We ran vdW-DF on La$_{2}$AgMg intermetallic in Amm2, orthorhombic (remark: doubtful: it relaxed to a cell whose proportions differ from the given one's by over 8%) and found that its shear sound speed (polycrystalline) is 1.475 km s⁻¹ and its Debye temperature from elastic wave velocities is 156.8 K.
We ran PET-OMAD-S (machine-learned potential) on Na3Ir3SeS5 in Cm and found that its shear sound speed (polycrystalline) is 2.310 km s⁻¹ and its Debye temperature from elastic wave velocities is 292.7 K.